Calculated properties

When a C atom (in C2H3Cl2HfO2; bonded to 2 O and C) of the adsorbed product of the step O-HfCl3* + AcOH → O-HfCl2(OAc)* + HCl (earlier: HfCl4 binds at O-H and loses Cl as HCl) on α-cristobalite SiO2 (101) with silanol number α_OH = 4.9 nm⁻² (single silanols) (adsorption density 0.61 nm⁻²) is calculated with PBEsol ΔSCF on r2SCAN+rVV10 geometries (remark: not checked against measurements; the product may have lower forms; less sure, as electrons probably drifted into a level that the hole pulls down), the core-level C 1s binding-energy shift (relative to C bonded to 2 O and C in gaseous AcOH) is -0.36 eV.

When a C atom (bonded to 2 H, N and C; one of 2 alike) of intact adsorbed HNEt2 on (-111)-oriented monoclinic HfO2 after surface hydroxylation (2.3 × 10¹⁴ terminal and 2.3 × 10¹⁴ bridging OH groups/cm²) (adsorption density 0.76 nm⁻²) is calculated with HSE06 ΔSCF on r2SCAN+rVV10 geometries (remark: not checked against measurements), the core-level C 1s binding-energy shift (relative to C bonded to 2 H, N and C in gaseous HNEt2) is -0.50 eV.

When a substitutional carbon impurity adjacent to a substitutional bismuth impurity (C_{Ge}–Bi_{Ge}) in germanium (Ge) (at the measured lattice, charge -1, atom: C with 3 Ge at 1.98 to 2.00 Å, part of the defect) is calculated with PBEsol ΔSCF on r2SCAN geometries (remark: such values missed their lab check; one k-point can split like atoms by about 0.3 eV; less sure, as charge may have moved towards the hole), the core-level C 1s binding-energy shift (relative to C on Ge's site at charge 0) is -1.34 eV.

We ran PBEsol ΔSCF on r2SCAN+rVV10 geometries on a C atom (in a molecule with no bond to the surface; bonded to 2 H, N and C; one of 4 alike) of intact adsorbed Hf(NEtMe)4 on hydroxylated α-Al2O3(0001) slab carrying 15.3 bridging OH groups per square nanometer of surface (adsorption density 0.73 nm⁻²) (remark: not checked against measurements) and found that its core-level C 1s binding-energy shift (relative to C bonded to 2 H, N and C in gaseous Hf(NEtMe)4) is -0.76 eV.

When a C atom (bonded to 3 H and N; one of 8 alike) of intact adsorbed Ti(NMe2)4 on Ir(111), with a quarter layer of O in fcc hollows (2×2) (coverage 0.98 per nm²) is calculated with RPBE ΔSCF on r2SCAN+rVV10 geometries (remark: not checked against measurements; partly dissociated, with a bond stretched by over 18%), the core-level C 1s binding-energy shift (relative to C bonded to 3 H and N in gaseous Ti(NMe2)4, a mean over 8 such atoms, after adding the adsorbate-free surface's work function) is -0.69 eV.

When a C atom (bonded to O and 2 C, and to N of the surface; one of 2 alike) of intact adsorbed hexafluoroacetylacetone (enol) on clean β-Si3N4(0001) surface (adsorption density 0.67 nm⁻²) is calculated with PBEsol ΔSCF on r2SCAN+rVV10 geometries (remark: not checked against measurements; the surface is metastable, as it has a lower form; at best metastable, as a reacted form is lower), the core-level C 1s binding-energy shift (relative to C bonded to O and 2 C in gaseous Hhfac, a mean over 2 such atoms) is -0.29 eV.